Simulation summary

When an O atom (bonded to 1 Ga and 2 Zn at 1.83 to 1.97 Å) in low-density a-InGaZnO₄ model with ρ = 5.24 g·cm⁻³ (quenched, defect-free, sample ID 6) is calculated with LAK on r2SCAN geometries (remark: such values missed their lab check; a learned potential made the glass), the ¹⁷O QCC (C_Q) is 4.83 MHz.

We ran r2SCAN+rVV10 on the reaction O-H* + HfCl4 → O-HfCl3* + HCl at a full inhibitor layer of butyl(dimethylamino)dimethylsilane (bound by SiMe2(nBu)(NMe2) + H* → SiC6H15* + C2H7N; 2.1 per nm²) on amorphous SiO₂ surface with an OH density of 4.1 nm⁻² (slab cell with a surface area of 1.45 nm²) (remark: not checked against measurements; one patch of a glass that a learned potential made; the separated products may be too high; the slab has a lower form) and found that its ΔEr for non-interacting reactants going to non-interacting products is 0.08 eV.